the (0 0 1) triclinic bismuth tantalate surface was studied in r2SCAN, where its surface energy σ equals 0.74 J m⁻².
Within r2SCAN, the (1 0 2) Zr<sub>2</sub>Si<sub>3</sub> surface [#51] is found to have a surface energy σ of 1.64 J m⁻².
Within r2SCAN+U, the (01-1) surface of Cu3Be4Al5O16 [P-1] (remark: may be polar) is found to have a surface energy σ of 1.80 J m⁻².
Within r2SCAN+U+rVV10, the (2 0 -1) Fe<sub>2</sub>Cr<sub>4</sub>O<sub>15</sub> surface [#5] is found to have a surface energy σ of 0.34 J m⁻².
the (0 1 -1) tin(IV) selenide surface [#2] was studied in r2SCAN+rVV10, where its surface energy σ equals 0.17 J m⁻².
the (1 1 1) Li<sub>3</sub>Zn<sub>4</sub>SbS<sub>8</sub> surface [#81] was studied in r2SCAN, where its surface energy σ equals 0.47 J m⁻².
the (0001) Be<sub>4</sub>AlSi<sub>2</sub>C<sub>4</sub>N surface [#156] was studied in r2SCAN, where its surface energy σ equals 1.44 J m⁻².
the (1 1 0) Ta<sub>7</sub>Ru<sub>16</sub>Al<sub>9</sub> surface [#225] was studied in r2SCAN, where its surface energy σ equals 2.81 J m⁻².